- F/Si(100)-(2×1) with F-Si-Si-F dimers, etch step (*Si)SiF3 + H2O(g) → *SiH + SiF3(OH)(g) (H2O breaking the last Si-Si back bond; once the site has reacted with 2 F2), cell area 1.18 nm²: rev-vdW-DF2//r2SCAN+rVV10 (remark: not checked against measurements) ΔE_ads prior to reaction (< 0 when bound) -0.34 eV
- amorphous SiO2 surface with 1.4 free OH/nm², etch step (*O)3Si(OH) + HF(g) → (*O)3SiF + H2O(g) (HF replacing OH), four-coordinate Si site, Si-O = 1.62/1.64/1.64/1.66 Å in the initial state, 1.62 Å bond dissociates, 1.45 nm² periodic cell: HSE06-D3(BJ)//r2SCAN+rVV10 with a ωB97M-V cluster correction (remark: not checked against measurements; one patch of a glass that a learned potential made; one site of one small amorphous model; the surface is metastable, as it has a lower form) ΔE_ads prior to reaction (< 0 when bound) -0.36 eV